| compound | case | theory | remark | result |
|---|---|---|---|---|
| Hf-site Zn near the a-HfO₂/a-In₃GaZn₂O₈ interface | 5.4 Å into the amorphous HfO2 from interface 1, at a site bonded to 6 O | HSE06 | one site in one model | integrated spin density in charge state -1 1 μ_B; shortest bond length of the Zn atom, to O, charge state -1 2.003 Å; atomic charge of Zn in the intrinsic atomic orbital basis, charge state -1 1.51 e; largest Hirshfeld atomic magnetic moment, on O, in charge state -1 0.56 μ_B |
| vacancy of Sn beside an adatom of H in free-standing monolayer 1T-SnS2 | - | HSE06 | such sites, shapes and spins missed their lab check | net spin polarization N_↑ − N_↓ in the -1 charge state 0.0 μ_B; minimum H–S distance for defect charge -1 1.35 Å; z(H) − z(outer atomic plane), charge state q = -1 0.87 Å; Bader charge of the H atom in charge state -1 0.01 e; net spin polarization N_↑ − N_↓ in the -2 charge state 1 μ_B; minimum H–S distance for defect charge -2 1.34 Å |